DFT results

Crystal & Symmetry & Case & Theory & Remark & Transverse orbital magnetoresistance ratio averaged over three axes for field times mean free path of 100 T nm [%] & Transverse orbital magnetoresistance ratio averaged over three axes for field times mean free path of 1000 T nm [%] & Relative resistivity change from orbital motion in a longitudinal magnetic field, averaged over three axes at Bℓ = 100 T nm [%] & Relative resistivity change from orbital motion in a longitudinal magnetic field, averaged over three axes at Bℓ = 1000 T nm [%] \\
\hline
Sr$_2$Au$_6$Ga$_3$ & #167 & geometry optimized at the r²SCAN level & r2SCAN + Boltzmann transport with a constant mean free path & not checked against measurements & 5.0 & 98 & 2.8 & 37 \\
LiMg$_2$Tl & #225 & geometry optimized at the r²SCAN level & r2SCAN + Boltzmann transport with a constant mean free path & not checked against measurements; the lattice has imaginary phonons at 295 K in one or more functionals & 2.6 & 79 & 1.7 & 34 \\
PtPb2 & I4/mcm & r2SCAN structure & LAK + Boltzmann transport with a constant mean free path & not checked against measurements & 3.0 & 73 & 2.0 & 29 \\
Mo$_2$C & #60 & after r2SCAN structural relaxation, unit cell with a < c < b & HSE06 + Boltzmann transport with a constant mean free path & not checked against measurements & 2.9 & 60 & 1.4 & 24 \\
NaPd$_3$H$_2$ & #65 & r²SCAN geometry, c < a < b setting & PBEsol + Boltzmann transport with a constant mean free path & not checked against measurements & 0.72 & 24 & 0.41 & 10 \\
Ru$_3$Sn$_7$ & #229 & geometry optimized at the r²SCAN level & LAK + Boltzmann transport with a constant mean free path & not checked against measurements & 4.5 & 110 & 2.9 & 40 \\
Lu$_5$Au$_2$Te$_2$ & #64 & r2SCAN-relaxed structure, b < c < a & HSE06 + Boltzmann transport with a constant mean free path & not checked against measurements; without dispersion, so weakly bound layers or chains may lie too far apart & 3.7 & 94 & 1.8 & 29 \\
LuPtAl & Pnma & r2SCAN structure, axes b < a < c & r2SCAN + SOC + Boltzmann transport with a constant mean free path & not checked against measurements & 1.8 & 45 & 0.40 & 7.4 \\